formula; symmetry; case; functional; remark; result
Ag2Cu(001) surface; #69; film thickness 16.4 Å; BEEF-vdW; -; calculated band gap 0.00 eV
Ga8PAs7; Fmm2; neutral As-on-Ga antisite (site 2 of 4), 32-atom cell, from the pure elements; rSCAN; doubtful: it includes the strain energy of another functional's geometry; E_form 2.50 eV
Co2RhTi; #123; Rh-site Ir (Ir_{Rh}), 1 in every 8 substituted; DFT (r2SCAN); -; D(E) averaged from about 0.4 eV below to about 0.4 eV above EF 1.099 states/eV per atom
TaCuAl2; P4/mmm; -; DFT (LDA); -; D(E) averaged from about 0.4 eV below to about 0.4 eV above EF 0.270 states/eV per atom
Cr2GaO8Rb; #12; Rb-site Ca (Ca_{Rb}), 1 in every 4 substituted; DFT (r2SCAN); doubtful; substitution energy -1.66 eV
Cu2InTe4Tl; #5; -; DFT (LDA); doubtful: it includes the strain energy of another functional's geometry; mixing enthalpy with respect to I-42d CuInTe2 and I-42d CuTlTe2 0.505 meV per atom
S3Sc2(010) surface; #70; film thickness 5.1 Å; DFT-PBEsol; -; IP 5.74 eV
Al4InPSb4(100) surface; #82; film thickness 9.6 Å; DFT (r2SCAN); -; EA 4.41 eV